Q: What does r²SCAN give for Y2ScC (C2/c)?
A: The compression modulus is 60 GPa.

Q: What does WC give for the (001) surface of WPt2 (Cmcm) (6.8 Å film) (remark: doubtful: it includes the strain energy of another functional's geometry)?
A: The surface energy per unit area is 2.40 J/m².

Q: What does SevenNet-0 (machine-learned potential) give for cobalt incorporated on the nickel sublattice in Hf2TiNi4Si4 (Immm, No. 71) (1-in-12 replacement)?
A: The energy of substitution is 0.06 eV.

Q: What does HSE06 give for tellurium incorporated on the arsenic sublattice (site 4 of 4) in In6GaP3As4 (R3m, No. 160) (1-in-16 replacement)?
A: The theoretical largest spacing between adjacent energy levels near the Fermi level is 0.610 eV and the theoretical electronic gap between occupied and empty levels is 0.000 eV.

Q: What does PBEsol give for LiRhZn (Pm, No. 6)?
A: The electronic DOS in a window of about ±0.4 eV centered on the Fermi energy is 0.613 states/eV per atom.

Task: estimate the r²SCAN result for MgZr2Pt (P4mm).
Answer: average volume per atom 20.2 Å3/atom

Q: What does MS1 give for germanium incorporated on the aluminum sublattice in CaAu8Al4 (C2/m, No. 12) (1-in-8 replacement)?
A: The electronic DOS in a window of about ±0.4 eV centered on the Fermi energy is 0.304 states/eV per atom.

Task: estimate the HSE06 result for sulfur incorporated on the oxygen sublattice (site 2 of 2) in Mg2VO3 (Immm, No. 71) (1-in-18 replacement).
Answer: theoretical largest spacing between adjacent energy levels near the Fermi level 3.171 eV, theoretical electronic gap between occupied and empty levels 3.171 eV, total magnetization of the cell 0.000 μB and maximum atom-resolved spin moment 2.359 μB

Task: estimate the PBEsol result for a neutral calcium-on-aluminum antisite (next to 10 Al) in CaRhAl11 (P-1, No. 2) (supercell of 26 atoms).
Answer: electronic DOS in a window of about ±0.4 eV centered on the Fermi energy 0.398 states/eV per atom

Task: estimate the PBEsol result for Ni2SnSb (Pbcm, No. 57).
Answer: formation energy -0.32 eV atom⁻¹

Q: What does HISS give for arsenic incorporated on the oxygen sublattice (site 1 of 4) in Sr3Sn2O7 (Cmcm, No. 63) (1-in-28 replacement)?
A: The theoretical largest spacing between adjacent energy levels near the Fermi level is 2.134 eV, the theoretical electronic gap between occupied and empty levels is 2.134 eV, the total magnetization of the cell is 1 μB and the maximum atom-resolved spin moment is 0.467 μB.

Task: estimate the r²SCAN result for a neutral vacancy on the sulfur sublattice in ordered AgTe0.5S0.5 (Pc, No. 7) (supercell of 32 atoms).
Answer: avg. 1NN radial relaxation around the defect (+ outward, − inward) -0.199 Å and largest displacement magnitude among host-lattice atoms 0.852 Å

Task: estimate the DD-r2SCANH result for ordered Mg0.25Cd0.625Hg0.125Te (Cm, No. 8).
Answer: theoretical largest spacing between adjacent energy levels near the Fermi level 1.988 eV and theoretical electronic gap between occupied and empty levels 1.988 eV

Task: estimate the LDA result for CsYMnBr6(11-20) (P312, No. 149) (thickness t = 14.0 Å).
Answer: electron affinity 4.07 eV

Q: What does HSE06 give for Ru2Co2NiAl5(11-20) (R-3m, No. 166) (thickness t = 6.1 Å)?
A: The WF is 4.73 eV.

Experimentally, SnO2 (tetragonal, P42/mnm) has a band gap of 3.6 eV.
Task: estimate the PBEsol result for SnO2 (stannic oxide) (Pnma, No. 62).
Answer: theoretical largest spacing between adjacent energy levels near the Fermi level 1.496 eV and theoretical electronic gap between occupied and empty levels 1.496 eV